First-principles data

ThIr$_{4}$B$_{4}$ [P4$_{2}$/n]; DFT-r2SCAN; formation energy: -0.63 eV per atom
V$_{2}$P [Pnma]; DFT-r2SCAN; bulk modulus: 219 GPa